formula & space group & functional & ε′(633 nm) & imaginary relative permittivity (2nk) at 633 nm \\
\hline
Hf2Co & Fd-3m & r²SCAN & 5.8 & 27 \\
RhIn6Bi2 & P-62m & r²SCAN+rVV10 & -14 & 29 \\